ordered Cs₀.₂₅Rb₀.₇₅ (space group Fm3̄m, #225), K_Cs, sublattice concentration 1/8; PBEsol; substitution energy 0.05 eV
ordered Sn₀.₂₅Si₀.₇₅O₂ (space group Pmmm, #47), Sb_Si (site 1 of 3), sublattice concentration 1/9; PBEsol (remark: doubtful); substitution energy 6.89 eV
HfNbS₄ (space group P3̄m1, #164), Ta_Nb, sublattice concentration 1/4; r2SCAN+rVV10; substitution energy -0.02 eV
InGa₂N₃ (space group P3m1, #156), Ge_Ga (site 3 of 4), sublattice concentration 1/12; LDA (remark: doubtful: it includes the strain energy of another functional's geometry); substitution energy 1.68 eV
Al2PAs (space group P3m1), Ge substituting for P, under +1.2% of biaxial strain in the (0001) plane, 1 in 9; PET-OMat-S (machine-learned potential); substitution energy 1.80 eV
rocksalt SnP, Bi_Sn, sublattice concentration 1/16; PBEsol; substitution energy 0.52 eV
ordered MoSSe₀.₅Te₀.₅ (space group P3m1, #156), P_Te, sublattice concentration 1/4; rev-vdW-DF2; substitution energy 0.02 eV
InGa2SbBi2 (space group P3m1), Ge substituting for Ga (next to 4 Bi), 1 in 8; LDA; substitution energy 0.73 eV
WMo₂ (space group P3̄m1, #164), Zr_W, sublattice concentration 1/9; PBEsol; substitution energy -0.12 eV
Ti₂MoSi₆ (space group C222, #21), substitutional vanadium on the Mo site, sublattice concentration 1/4; r²SCAN; substitution energy 0.13 eV
TaMoS4 (space group P-6m2), W substituting for Mo, 1 in 4; PET-OMat-S (machine-learned potential) (remark: doubtful: it includes the strain energy of another functional's geometry); substitution energy 0.19 eV
WVS₄ (space group P6̄m2, #187), Nb_W, sublattice concentration 1/4; vdW-DF-C09 (remark: doubtful: it includes the strain energy of another functional's geometry); substitution energy -0.69 eV
PtCuAl4 (space group R-3m), Si substituting for Al (10-fold site), 1 in 16; SevenNet-0 (machine-learned potential); substitution energy 0.44 eV
Ni₂B (space group I4/mcm, #140), C_B, sublattice concentration 1/8; WC (remark: doubtful: it includes the strain energy of another functional's geometry); substitution energy 2.25 eV
BaMg₂P₂ (space group P3̄m1, #164), Ag_Mg, sublattice concentration 1/12; LDA (remark: doubtful: it includes the strain energy of another functional's geometry); substitution energy 1.99 eV
Al4P3N (space group P-43m), Se substituting for P, 1 in 12; MACE-MPA-0 (machine-learned potential); substitution energy -0.36 eV
ordered W₀.₅Mo₀.₅S₁.₅Se₀.₅ (space group P3m1, #156), Cr_Mo, sublattice concentration 1/4; rVV10 (remark: doubtful: it includes the strain energy of another functional's geometry); substitution energy 0.88 eV
TiSnS₂Te₂ (space group P3m1, #156), As_S (next to 3 Sn), sublattice concentration 1/8; PBE+D3(BJ); substitution energy 0.94 eV
Fe3Al (space group Fm-3m), In substituting for Al, 1 in 8; PBEsol; substitution energy 1.71 eV
Nb₄WCN₄ (space group P3m1, #156), P_C, sublattice concentration 1/4; r²SCAN; substitution energy 0.86 eV
HfZrN (space group Pmn21), O substituting for N, 1 in 8; r²SCAN; substitution energy -1.66 eV
Hf₃Ru₂ (space group P3̄, #147), Fe_Ru (8-fold site), sublattice concentration 1/12; PET-OMat-S (machine-learned potential); substitution energy -0.23 eV
NiTe₂ (space group Pa3̄, #205), Co_Ni, sublattice concentration 1/8; PBEsol (remark: doubtful); substitution energy 0.08 eV
GaAl₂Sb₃ (space group Imm2, #44), Sn_Sb (next to 2 Al and 2 Ga), sublattice concentration 1/15; PBE+D3(BJ) (remark: doubtful: it includes the strain energy of another functional's geometry); substitution energy 0.90 eV